First-principles data

With r2SCAN meta-GGA, we obtain for CoAl$_6$Ge$_2$ (space group P$\bar{6}$2m, hexagonal) a compression modulus of 95 GPa.